DFT results

compound & system & theory & remark & quadrupole interaction constant C_Q of the ⁷¹Ga nucleus [MHz] \\
\hline
a-InGaZnO (In:Ga:Zn = 1:4:1) & Ga atom (bonded to 4 O; 2.77 Å from the defect) at an O vacancy holding two H (charge +2; as one H on metal and a hydroxyl; the missing O was bonded to 2 Ga and 1 Zn; nearest metals Ga at 1.8 Å, Ga at 1.9 Å, Zn at 2.6 Å, Ga at 2.9 Å and Ga at 3.7 Å) & HSE06 on r2SCAN geometries & such values missed their lab check; a learned potential made the glass & -19.2 \\